When an O atom (bonded to 1 In, 1 Ga and 2 Zn; 3.82 Å from the defect) at an O vacancy holding two H (charge +2; as one H on metal and a hydroxyl; the missing O was bonded to 1 In, 1 Ga and 1 Zn; nearest metals Ga at 1.6 Å, Zn at 2.0 Å, Zn at 3.0 Å, In at 3.0 Å and In at 3.6 Å) in low-density amorphous structure of InGaZnO₄ at 5.24 grams per cubic centimetre is calculated with r²SCAN (remark: not checked against measurements; a learned potential made the glass; without the cell's charged background, about 0.2 eV higher per unit of positive charge; with the core hole its sign may differ), the initial-state O 1s binding-energy shift (relative to its element's mean in the defect-free film) is 0.18 eV and the initial-state O 1s binding-energy shift (relative to the same atom without the defect) is 0.09 eV.